Calculated properties

formula & system & functional & remark & minimum energy thermochemically required for the reaction at 0 K [eV] \\
\hline
the gas-phase dissociative ionization e⁻ + Et2S → CH3CH2SCH2CH2 + H⁺ + 2 e⁻ & parent molecule: diethyl sulfide & ωB97M-V//ωB97X-D3(BJ) & not checked against measurements & 17.70 \\
gas-phase dissociative ionization e⁻ + SiCl2(NMe2)2 → SiCl(NMe2)2 + Cl⁺ + 2 e⁻ & - & PBE0-D3(BJ)//ωB97X-D3(BJ) & not checked against measurements & 17.79 \\
electron-impact ion-pair formation from gas-phase VBr3 giving VBr2⁺ and Br⁻ & - & PBE0-D3(BJ)//ωB97X-D3(BJ) & not checked against measurements & 8.43 \\
gas-phase dissociative ionization e⁻ + Ru(CO)3(CNMe) → Ru(CO)3⁺ + CNMe + 2 e⁻ & CNMe: methyl isocyanide & ωB97M-V//ωB97X-D3(BJ) & not checked against measurements; far from the other functionals & 9.03 \\
the gas-phase dissociative ionization e⁻ + AlCl3(PMe3) → AlCl3⁺ + PMe3 + 2 e⁻ & - & ωB97M-V//ωB97X-D3(BJ) & not checked against measurements & 12.92 \\
GeH2(NH2)⁻ formation through loss of neutral NH2 in DEA to gaseous GeH2(NH2)2 & - & ωB97M-V//ωB97X-D3(BJ) & not checked against measurements & 2.16 \\
gas-phase dissociative electron attachment e⁻ + TeHPh → TeH⁻ + Ph & - & B2GP-PLYP-D3(BJ)//ωB97X-D3(BJ) & not checked against measurements & 0.79 \\
gas-phase dissociative electron attachment e⁻ + 1,2,4,5-C6H2F4 → C6H2F3⁻ (SMILES Fc1[c]cc(F)c(F)c1) + F & parent molecule: 1,2,4,5-tetrafluorobenzene & PBE0-D3(BJ)//ωB97X-D3(BJ) & not checked against measurements & 3.25 \\